DFT results

At the DFT-r2SCAN level, Fe5Co2Al7 [C2/m] shows a density ρ of 5.64 g cm⁻³, an energy above the convex hull of competing phases of 65 meV per atom, an E_coh per atom of 4.40 eV atom⁻¹ and a DOS at the Fermi level of 0.46 per eV per atom.
At the r2SCAN+U level, Fe5Ga3O12 [Cm] (remark: the magnetic order is undecided) shows a largest local moment of 4.00 μB, a saturation magnetization of 0.00 T and an energy of the lowest non-ferromagnetic order relative to the ferromagnetic state of -186 meV per magnetic atom.
According to r2SCAN+U, MgCo2MnO4 [Pm] has a density ρ of 4.42 g cm⁻³.
At the DFT-r2SCAN level, PdHf2O5 [P-1] (no spin) shows a formation energy of -2.84 eV atom⁻¹.
At the r2SCAN+U level, SrMn(CO3)2 [P63/mmc] shows a largest local moment of 4.18 μB, a saturation magnetization of 0.00 T and an energy of the lowest non-ferromagnetic order relative to the ferromagnetic state of -10 meV per magnetic atom.
According to DFT-PBEsol, Bi [I4/mcm] has a bulk modulus B0 of 53 GPa. When Bi (R-3m) is measured, the bulk modulus is 31.3 GPa (293 K).
According to DFT-r2SCAN, Ba4Lu2O4(O2)3 [P2/c] has a volume of 16.3 A^3/atom.
At the r2SCAN+rVV10 level, XeBr2 [Imma] shows a net magnetization of 0.00 μB/atom.
At the DFT-r2SCAN level, SrCo2NbN3 [P4/nmm] shows a density ρ of 5.97 g cm⁻³, an energy above the convex hull of competing phases of 173 meV per atom, an E_coh per atom of 5.17 eV atom⁻¹ and a DOS at the Fermi level of 0.38 per eV per atom.
According to DFT-r2SCAN, Y10B14O3 [P-3m1] has a volume of 12.5 A^3/atom.
At the r2SCAN+U level, YMnO2(BO3) [P3c1] (remark: the magnetic order is undecided) shows a net magnetization of 0.38 μB/atom.
According to r2SCAN+U, Ag4Fe2Mo3O14 [R3m] has a density ρ of 5.40 g cm⁻³ and an energy above the convex hull of competing phases of 47 meV per atom.
According to r2SCAN+rVV10, Sr8ON4 [F-43m] has a formation energy of -1.02 eV atom⁻¹.
According to DFT-r2SCAN, Sc2Zr4Be6Si3B3 [P-62m] has an elastic shear modulus of 127 GPa and a modulus of elasticity of 294 GPa.
At the DFT-PBEsol level, the Mn2Fe2AlB4 (121) surface [Immm] shows a specific surface energy of 2.41 J/m2.
According to DFT-r2SCAN, Ti5W3In2 [Pmmm] has a density ρ of 9.91 g cm⁻³, an energy above the convex hull of competing phases of 40 meV per atom, an E_coh per atom of 5.36 eV atom⁻¹ and a DOS at the Fermi level of 0.74 per eV per atom.